Formula; Space group; Case; Theory; Remark; Result
Au2In5Sn3; P1; -; PBEsol+D3(BJ); doubtful; mean density of states in a window of roughly ±0.4 eV centred on EF 0.412 states/eV per atom
Ta2WN3; R32; -; WC; -; mean density of states in a window of roughly ±0.4 eV centred on EF 0.349 states/eV per atom
AuCuSn; Imm2; -; HISS+SOC; -; mean density of states in a window of roughly ±0.4 eV centred on EF 0.233 states/eV per atom
TaPO; P21/c; -; PBEsol; -; mean density of states in a window of roughly ±0.4 eV centred on EF 0.375 states/eV per atom
NiCu2; P-3m1; -; r²SCAN; -; mean density of states in a window of roughly ±0.4 eV centred on EF 0.608 states/eV per atom
WRu2Ni; P4/mmm; -; PBEsol; -; mean density of states in a window of roughly ±0.4 eV centred on EF 0.711 states/eV per atom
Pb2SiC3; P3m1; -; MS-PBEl; -; mean density of states in a window of roughly ±0.4 eV centred on EF 0.112 states/eV per atom
Y2Au2Te; Amm2; -; r²SCAN; -; "mean density of states in a window of roughly ±0.4 eV centred on EF 0.753 states/eV per atom; max. Γ phonon freq. (computed cell) 182.3 1/cm"
IrSnSe4; P-1; -; HSE06+D3(BJ); -; mean density of states in a window of roughly ±0.4 eV centred on EF 0.412 states/eV per atom
CaMg2VO4; Cmmm; -; PBEsol; not the ground state; "mean density of states in a window of roughly ±0.4 eV centred on EF 0.167 states/eV per atom; spin polarization near EF 56.39 %; GH 97.48 GPa; Young's modulus (Voigt–Reuss–Hill average) 239.1 GPa; max. Γ phonon freq. (computed cell) 540.1 1/cm; largest atomic spin magnetic moment 2.131 Bohr magnetons"
RuCo2NiSi8; P4/mmm; +2% biaxial strain in the (001) plane; HSE06; -; mean density of states in a window of roughly ±0.4 eV centred on EF 0.286 states/eV per atom
NiPtPd8Bi2; C2/m; under 1.5 GPa; PBEsol; -; mean density of states in a window of roughly ±0.4 eV centred on EF 0.875 states/eV per atom
LaYRu2Ge2Si4; Amm2; -; r²SCAN+SOC; -; "mean density of states in a window of roughly ±0.4 eV centred on EF 0.352 states/eV per atom; excess enthalpy over a mechanical mixture of I4mm LaRuGeSi2 and I4mm YRuGeSi2 3.540 meV/atom"
BaSrBi10; C2/m; -; PBEsol; -; "mean density of states in a window of roughly ±0.4 eV centred on EF 0.521 states/eV per atom; max. Γ phonon freq. (computed cell) 119.9 1/cm; excess enthalpy over a mechanical mixture of Immm BaBi5 and Immm SrBi5 -0.357 meV/atom"
Mg2LaPd2; Fmmm; -; HSE06; -; mean density of states in a window of roughly ±0.4 eV centred on EF 0.428 states/eV per atom
MnPt5; P2/m; -; vdW-DF-cx; -; "mean density of states in a window of roughly ±0.4 eV centred on EF 0.999 states/eV per atom; spin polarization near EF 21.52 %; largest atomic spin magnetic moment 3.868 Bohr magnetons"